When GaMgAg2La4 [#166] is calculated with PET-OMat-S (machine-learned potential), the elastic stiffness coefficient c44 is 5.94 GPa, the polycrystalline Poisson's ratio ν (Hill average) is 0.400, the isotropic aggregate VP is 3.023 km/s, the polycrystalline shear wave velocity is 1.234 km/s and the θD from elastic constants is 135.9 K.
We ran EAM (force field) on Ni7W [#139] and found that its compression modulus is 196 GPa.
When 4H-silicon carbide [#186] is calculated with hybrid DFT (HSE06), the lattice parameter a is 3.071 Å, the unit-cell edge length c is 10.05 Å, the ρ_calc is 3.244 g/cm^3, the nearest-neighbor distance averaged over all atoms is 1.880 Å, the shortest bond length from Si to its first coordination sphere is 1.879 Å and the first-shell Si bond distance (max.) is 1.890 Å. When it is measured, a = 3.08 Å (4H, may contain about 1 at% Al, X-ray diffraction) and the density is 3.22 g/cm³ (4H, 298 K, from lattice parameters).
When FeZr3Se6 [#148] is calculated with DFT (r2SCAN), the total magnetic moment per atom is 0.32 μB per atom.
We ran r²SCAN+rVV10 on MoGeO2 [P3m1] and found that its ΔEf is -1.32 eV per atom.
We ran DFT (r2SCAN) on TiMo7 [P4/mmm] and found that its DOS within ~0.2 eV of EF is 0.495 states/eV per atom.
When Ni7CuAg2Ca2 [#6] is calculated with DFT-PBEsol, the cell volume per atom is 13.7 Å³/atom.
When HfZr5GaSb2 [Amm2] is calculated with DFT-PBEsol, the cell volume per atom is 21.2 Å³/atom.
When SiH2Br2 [C2/c] is calculated with DFT (r2SCAN), the calculated direct band gap is 5.501 eV.
When VWSSe2Te [#156] is calculated with r²SCAN+rVV10, the total magnetic moment per atom is 0.17 μB per atom.
When AlAg2BSe4 [#82] is calculated with hybrid DFT (HSE06), the calculated bandgap energy is 2.38 eV.
We ran hybrid DFT (HSE06) on Sn6CoPd [#148] and found that its DOS within ~0.2 eV of EF is 0.448 states/eV per atom.